Computed values

[r2SCAN] C₂F₄GaLu₃ [Cm, monoclinic] (remark: doubtful: two programs disagree under PBEsol): mean atomic volume = 14.6 Å3/atom
[r²SCAN-L] CdHgS2 [I-42d], +1% biaxial strain in the (100) plane: mean atomic volume = 26.3 Å3/atom
[r2SCAN] CaAl₂Te₄ (calcium aluminum telluride) [I422, tetragonal]: mean atomic volume = 32.1 Å3/atom
[SOGGA] ordered In₀.₄Ga₀.₆P₀.₈Sb₀.₂ [R3m, rhombohedral], (0001) biaxial strain, ε = -1.6%: mean atomic volume = 23.0 Å3/atom
[r²SCAN+D3(BJ)] CaLaPd₂As₂ (calcium lanthanum palladium arsenide) [P3̄m1, trigonal], +1.2% [112̄0] uniaxial strain: mean atomic volume = 21.5 Å3/atom
[PET-OMAD-S (machine-learned potential)] LuWO₄ (lutetium tungsten oxide) [P2/c, monoclinic], at 15 GPa: mean atomic volume = 10.8 Å3/atom
[PET-OMAD-S (machine-learned potential)] Cd2SeTe [Pmn21]: mean atomic volume = 31.0 Å3/atom
[mBEEF] TiSi2-type Al₂Ru, +0.75% [010] uniaxial strain: mean atomic volume = 13.7 Å3/atom
[HSE06] ErMnCo4 [F-43m]: mean atomic volume = 14.5 Å3/atom
[AM05] Ca₃CoC₄ (calcium cobalt carbide) [C2/m, monoclinic]: mean atomic volume = 15.0 Å3/atom
[MS0] Br₄Fr₂ISb [I4mm, tetragonal]: mean atomic volume = 45.9 Å3/atom
[SevenNet-l3i5 (machine-learned potential)] SrSc2O4 [Pnma]: mean atomic volume = 12.8 Å3/atom